r2SCAN+rVV10 run on cubic Pa₂Ir₆B in Fm3̄m, #225 finished: G = 73 GPa, Young's modulus E = 202 GPa